DFT results

compound  case  functional  remark  result
free-standing (001) slab of polar orthorhombic (Pca21) HfO2 with 2 cation layers  polar axis c, with 2 × (O replaced by 2 F) on each face per 26 Å² cell, faces named by its polarization as cut  HSE06 on r2SCAN+rVV10 geometries  not checked against measurements; the film left that phase as it relaxed, and what it became depends on the search; rough, as the bare film leaves this phase  ΔE per O → 2 F exchange vs. the bare slab (HF in, H2O out, negative if favorable) -2.216 eV
a free-standing (001) film of 2 cation layers cut from polar orthorhombic (Pca21) ZrO2  polar axis c, with 1 × (F⁻ added on the positive face and O replaced by F on the negative face) per 27 Å² cell, faces named by its polarization as cut  r2SCAN+rVV10  not checked against measurements; the film left that phase as it relaxed, and what it became depends on the search; rough, as the bare film leaves this phase  energy change ΔE on adding charges to the faces of the bare film by uptake of HF and loss of H2O (per pair, negative when favoured) -1.905 eV
a free-standing (011) film of 8 cation layers cut from polar orthorhombic (Pca21) Hf0.5Zr0.5O2  polar axis c, Hf and Zr in alternate planes, with 2 × (O replaced by 2 F) on each face per 37 Å² cell  one-shot HSE06 on r2SCAN+rVV10 orbitals and geometries  not checked against measurements; includes the effect of the field from its faces' net charge; rough, as the bare film leaves this phase  ΔE per O → 2 F exchange vs. the bare slab (HF in, H2O out, negative if favorable) -1.840 eV